Calculated properties

1. wolframite nickel tungstate, Ti_W center, substituted fraction x = 1/4: GGA-PBEsol (remark: not the ground state) net magnetic moment of the simulation cell (spin only) 6 μ_B, maximum site-projected spin moment 1.315 μ_B
2. Ga6Al2N5As3 (P1), V_Al^0 center (next to 2 N), 32-atom supercell: HSE D(E) averaged from about 0.4 eV below to about 0.4 eV above EF 0.083 states/eV per atom
3. P (P-3m1), sheet, 3 layers: HSE06+D3(BJ) conduction band minimum below the vacuum level 4.36 eV
4. TlNbOBr4 (C2), 2D sheet, number of layers: 1: r2SCAN+rVV10 cleavage energy 0.25 J/m^2
5. Sc3Ru2Al (P4/mmm), (101) surface, 9.2 Å film: HISS calculated band gap 0.00 eV
6. Nb5Si4 (P63/mcm), As_Si center (8-fold site), substituted fraction x = 1/16: HSE energy of substitution 0.59 eV
7. Ag3CuCl4 (I-42m), Mn_Cu center, substituted fraction x = 1/4: GGA-PBEsol (remark: doubtful: the moment doesn't fit the electron count, so bands are partly filled on this k-mesh) net magnetic moment of the simulation cell (spin only) 4.815 μ_B, maximum site-projected spin moment 4.220 μ_B
8. AuIn, (001)-oriented film, ca. 13 Å thick, outermost indium exchanged for tin: HISS+SOC work function φ 4.62 eV
9. SrRhGa(101) surface (P4/nmm), 15.0 Å slab: r²SCAN work function φ 3.71 eV
10. Pt3SeS5, Al substituting for Pt (next to 6 S) in a sheet, 1 in 9: PET-OMat-S+D3(BJ) (machine-learned potential) energy of substitution -1.55 eV
11. Ba2SrMnO6 (Fm-3m): HSE calculated band gap 0.00 eV
12. Sr2CaAu4Ga3 (P-4m2), neutral Ca interstitial, 30-atom cell, from the pure elements: HSE (remark: doubtful: it includes the strain energy of another functional's geometry) formation energy 0.97 eV
13. BaFe2F8 (C2): SOGGA maximum site-projected spin moment 4.065 μ_B
14. ZrNb2MoS8 (P3m1), Ta_Nb center (site 1 of 2), substituted fraction x = 1/6: HSE (remark: doubtful) net magnetic moment of the simulation cell (spin only) 5.485 μ_B
15. 2H-molybdenum diselenide, Zr_Mo center, substituted fraction x = 1/8: HSE06+D3(BJ) (remark: doubtful: it includes the strain energy of another functional's geometry) energy of substitution -0.41 eV
16. La4Cu2O (I4/mmm), S_O center, substituted fraction x = 1/5: HSEsol D(E) averaged from about 0.4 eV below to about 0.4 eV above EF 0.673 states/eV per atom
17. Ti6Ga2C (P-62m), C_Ga^0 center, 27-atom supercell: r²SCAN D(E) averaged from about 0.4 eV below to about 0.4 eV above EF 0.804 states/eV per atom
18. Sc5HfN4, (100)-oriented film, film thickness ~13 Å, plane indexed on the ordered lattice, In replacing the outermost Sc atoms: GGA-PBEsol work function φ 3.75 eV
19. TiTaPtAl3(110) surface (Amm2), 8.2 Å slab: HISS work function φ 4.25 eV
20. Ag5SF4(100) surface (I4/m), 7.8 Å slab: r²SCAN (remark: doubtful: it includes the strain energy of another functional's geometry) specific surface energy 0.47 J/m^2
21. IrBiSb (P-1), Bi_Sb^0 center, 36-atom supercell, elemental reference states: MACE-MPA-0 (machine-learned potential) formation energy 0.63 eV
22. Zr4NiBi2 (I4/mcm), (101) surface, 6.9 Å film: r²SCAN work function φ 3.45 eV
23. Y2CoAg (P4/mmm), Ni substituting for Co, 1 in 8: GGA-PBEsol cell length a 3.363 angstrom, lattice constant c 7.235 angstrom, avg. dopant–NN distance (8 neighbors) 2.887 angstrom, change in average atomic volume 0.001 %
24. Sc2CoSnO6 (R3), S_O center (site 1 of 2), substituted fraction x = 1/24: r2SCANh (remark: doubtful: the cell isn't fully relaxed) calculated largest gap near EF 3.527 eV, calculated highest occupied to lowest unoccupied eigenvalue gap 3.527 eV, net magnetic moment of the simulation cell (spin only) 12 μ_B, maximum site-projected spin moment 2.682 μ_B
25. GeSi6C6Sn (Cm), V_Si^0 center (site 5 of 6), 28-atom supercell, elemental reference states: r²SCAN formation energy 0.79 eV
26. RuIr2Co(110) surface (P4/mmm), 7.5 Å slab: r²SCAN (remark: doubtful) magnetization M 0.46 μB per atom
27. La2YScO6(010) surface (P21/c), 11.8 Å slab: r²SCAN calculated band gap 3.81 eV
28. Mn4FeAl5 (P4/mmm), (101) surface, 11.0 Å film: GGA-PBEsol D(E) averaged from about 0.2 eV below to about 0.2 eV above EF 0.724 states/eV per atom, spin polarization near the Fermi level -28.82 %, maximum site-projected spin moment 3.605 μ_B
29. YNi4Al (Cmmm), Al_Y^0 center, 36-atom supercell, elemental reference states: SOGGA (remark: doubtful: it includes the strain energy of another functional's geometry) formation energy 1.85 eV
30. YNiSi (I41md), V_Ni^0 center, 30-atom supercell: HISS D(E) averaged from about 0.4 eV below to about 0.4 eV above EF 0.462 states/eV per atom
31. Zr3VIn2C2 (P3m1), (11-20) surface, 4.9 Å film: LDA work function φ 3.81 eV
32. V2RhGa (I4/mmm): GGA-PBEsol stiffness matrix element C33 286.8 GPa, stiffness matrix element C44 130.2 GPa, polycrystalline Poisson's ratio ν (Hill average) 0.333, polycrystalline longitudinal elastic wave velocity vl 6.041 km s⁻¹, shear sound speed (polycrystalline) 3.026 km s⁻¹, θD from elastic constants 427.7 K